DFT results

| Compound | Case | Theory | Remark | Result |
|---|---|---|---|---|
| m-Hf₀.₅Zr₀.₅O₂ (001) slab in vacuum (P21/c, 4 cation layers) | alternating planes of hafnium and zirconium, uptake of 2 H₂O per 27 Å² cell on each face | HSE06 on r2SCAN+rVV10 geometries | not checked against measurements; sensitive to the arrangement of H | size of the vacuum-level shift from one face to the other 0.17 eV; IP − IP_bare (each from the bulk valence band edge and averaged over both faces) -1.40 eV |
| amorphous In-Ga-Zn oxide (In:Ga:Zn = 1:3:2) | O atom (bonded to 2 In and 1 Zn; 2.98 Å from the defect) at an O vacancy (charge +2; the missing O was bonded to 2 Ga and 1 Zn; nearest metals Ga at 2.3 Å, Zn at 2.7 Å, Ga at 3.2 Å, Ga at 3.4 Å and Zn at 3.5 Å) | HSE06 on r2SCAN geometries | such values missed their lab check; a learned potential made the glass | C_Q(¹⁷O) 4.59 MHz |
| dissociative ionization of gaseous IrS₂ into IrS + S⁺ + 2 e⁻ by electron impact | - | r2SCAN-D4//ωB97X-D3(BJ) | not checked against measurements | E_th (thermochemical, 0 K) 14.80 eV |
| conversion of singlet distorted octahedral [Ce(OH)₄(H₂O)₂] to singlet trigonal bipyramidal [Ce(OH)₄(H₂O)] in aqueous solution | reaction balanced with liquid water | ωB97M-V/SMD//B3LYP-D4 with no outer waters | not checked against measurements | ΔG⦵ at 25 °C 9.0 kJ mol⁻¹ |
| In-Ga-Zn oxide (amorphous, 2:1:2 metal atomic ratio) | In atom (neighbours O at 2.13, 2.17, 2.18, 2.18, 2.28 and 2.47 Å; nearest metal In at 3.09 Å; 4.49 Å from the defect) at an O vacancy (charge +1; the missing O was bonded to 2 In, 1 Ga and 1 Zn; nearest metals Ga at 1.8 Å, Zn at 1.9 Å, In at 2.7 Å, In at 2.7 Å and Zn at 3.3 Å) | LAK on r2SCAN geometries | not checked against measurements; a learned potential made the glass; the isotropic part lacks core polarization; this form is never the stable one in HSE06 | ¹¹⁵In hyperfine tensor average (A_xx + A_yy + A_zz)/3 55.5 MHz; smallest-magnitude principal value of the ¹¹⁵In hyperfine tensor 54.0 MHz; second-strongest principal hyperfine coupling to the indium-115 nucleus 54.1 MHz; ¹¹⁵In hyperfine interaction along the principal axis of strongest coupling 58.5 MHz |
| bare noncrystalline Al₂O₃ | MoCl5 adsorbed, cell footprint 1.11 nm², gas pressure set to 10 Pa | transition-state theory on r2SCAN+rVV10 | one patch of a glass that a learned potential made; the adsorbed molecule has a nearly broken bond | common logarithm of the fraction of sites occupied by the intact molecule at equilibrium at 250 °C, disregarding reactions 0.0 |
| gas-phase oxidative addition of H₂ to Pt(CH₂CHCH₂)₂ to form PtH₂(CH₂CHCH₂)₂ | - | PBE0-D3(BJ)//ωB97X-D3(BJ) | the same calculation in ωB97M-V missed its lab check on transition metals' reaction enthalpies | Δ_rH(298 K) 30.5 kJ mol⁻¹ |
| initially bare CoSi2(111), ending in a Si-Co-Si trilayer, after adsorbing 24.6 H per nm² | removal of one surface atom as CoH(g), simulation cell with a 1.10 nm² cross-section parallel to the surface | RPBE//r2SCAN+rVV10 | not checked against measurements; a rebuilt layer, which a real surface needn't reach; an upper bound | ΔE_removal at the most favorable site found, with any ligands drawn from the surface 3.82 eV |
| one Li atom on a free-standing graphene membrane with a H-terminated nanopore made by removing one six-membered ring, with 6 rim atoms bearing one H each | - | r2SCAN+rVV10 | this method missed its lab check; a site away from the opening is lower | E_bind at the most favourable binding site, free-atom reference, positive when bound 1.22 eV; formation energy at the most stable site, referenced to bulk Li 0.40 eV; energy of the lowest-energy site referenced to the adatom on the pristine sheet 0.16 eV |
| amorphous In-Ga-Zn oxide (In:Ga:Zn = 1:1:2) | Zn atom (bonded to 4 O; 1.79 Å from the defect) at an O vacancy (charge +2; the missing O was bonded to 1 In, 1 Ga and 2 Zn; nearest metals Zn at 1.8 Å, In at 2.3 Å, Zn at 2.5 Å, Zn at 3.0 Å and Ga at 3.1 Å) | HSE06 on r2SCAN geometries | such values missed their lab check; a learned potential made the glass; includes a lasting rearrangement of the glass | nuclear quadrupole coupling constant C_Q of ⁶⁷Zn 36.1 MHz |
| unimolecular decomposition of NbOBr(g) to NbBr(g) and O(g) | - | ωB97M-V//ωB97X-D3(BJ) | not checked against measurements | BDE at 0 K 7.42 eV |
| Ni(EtCp)2 adsorbed on Ni(111) | - | detailed balance with unit sticking on rev-vdW-DF2 | this method missed its lab check on binding energies | log10 of the desorption rate constant in s⁻¹ at 200 °C -2.1; log10 of the desorption rate constant in s⁻¹ at 300 °C 1.6; log10 of the desorption rate constant in s⁻¹ at 400 °C 4.1 |